Simulation summary

WC predicts that Au4Ag2ZnCd (I4/mmm) (remark: doubtful: it includes the strain energy of another functional's geometry) has a mixing energy relative to Au2AgZn and Au2AgCd in the P4/mmm structure of 18.14 meV per atom.